Simulation summary

DFT-r2SCAN gives monoclinic La<sub>6</sub>N<sub>5</sub>S [C2/m] a single-crystal elastic constant C46 of 7.1 GPa.